DFT results

Compound; Case; Theory; Remark; Formation energy [eV]
LiCrBr₄; neutral Cr vacancy (V_Cr) in a sheet, 36-atom cell, from the pure elements; optPBE-vdW; doubtful: it includes the strain energy of another functional's geometry; 4.4